{"formula": "Ir(MeCp)(COD)/H₂O process for thermal ALD of Ir on Ir(111)", "case": "doses: 10 Pa for 2 s then 100 Pa for 10 s, with 5 s purges, cod: 1,5-cyclooctadiene", "xc": "a mean-field microkinetic model on rev-vdW-DF2 (worse than guessing on published processes)", "remark": "this model missed its lab check; the model has no sink for the precursor's carbon, so any that stays limits growth; no growth of Ir, with solid C favoured; that may be false, as this functional puts deposition too far uphill; may be a numerical spike; a gap in growth may be false, as a full layer can jam in the model", "net Ir deposition per ALD cycle at 400 °C [atoms/nm²]": 0.00}